| formula | symmetry | system | expt. | method | result |
|---|---|---|---|---|---|
| GaN (gallium nitride) | - | sheet | - | DFT (LDA) | lowest optical-branch frequency at the BZ center (negative for an imaginary mode) 313.9 cm-1 |
| ScBN2 | P3m1 | - | - | MACE-MPA-0 (machine-learned potential) | lowest optical-branch frequency at the BZ center (negative for an imaginary mode) 209.8 cm-1 |
| AlN (aluminum nitride) | P-6m2 | - | - | r2SCAN+rVV10 | lowest optical-branch frequency at the BZ center (negative for an imaginary mode) -249.5 cm-1 |
| Bi4Sb | I4/mmm | - | - | PBE+D3 | lowest optical-branch frequency at the BZ center (negative for an imaginary mode) 38.85 cm-1 |
| zinc-blende HgSe | F-43m | +4.5% biaxial strain in the (001) plane, other dimensions held | - | Stillinger-Weber (force field) | lowest optical-branch frequency at the BZ center (negative for an imaginary mode) 197.2 cm-1 |
| CsCl-type LaZn | Pm-3m | -3% biaxial strain in the (111) plane | - | PET-OMAD-S (machine-learned potential) | lowest optical-branch frequency at the BZ center (negative for an imaginary mode) 110.4 cm-1 |
| Pt5B4 | P6_3/mmc | - | - | PET-OMat-S (machine-learned potential) | lowest optical-branch frequency at the BZ center (negative for an imaginary mode) -37.02 cm-1 |
| InAlPAs | R3m | ε_biax = -1% in the (0001) plane | - | GFN1-xTB (tight binding) | lowest optical-branch frequency at the BZ center (negative for an imaginary mode) -26.21 cm-1 |
| K3NaCr2O8 | P-3m1 | ε_[0001] = +3%, uniaxial | unstrained K3NaCr2O8 (hexagonal, P-3m1): refractive index 1.7278 (at 589 nm, in the basal plane) | DFT-PBEsol | lowest optical-branch frequency at the BZ center (negative for an imaginary mode) 10.74 cm-1; one-third of the trace of the high-frequency dielectric tensor 2.823; n_∞ (orientational average) 1.680; double refraction (n_e − n_o) 0.002 |
| ThPb3 | Pm-3m | - | - | SevenNet-0 (machine-learned potential) | lowest optical-branch frequency at the BZ center (negative for an imaginary mode) 44.34 cm-1 |
| ZrPtSi | F-43m | using the TiPtSi cell parameters | - | DFT-PBE | lowest optical-branch frequency at the BZ center (negative for an imaginary mode) 254.2 cm-1; one-third of the trace of the high-frequency dielectric tensor 15.56; n_∞ (orientational average) 3.945; double refraction (n_e − n_o) 0.000 |
| Ti2Pt2SiGe | P-4m2 | -1.2% uniaxial strain along [100] | - | DFT-PBEsol | lowest optical-branch frequency at the BZ center (negative for an imaginary mode) 112.6 cm-1 |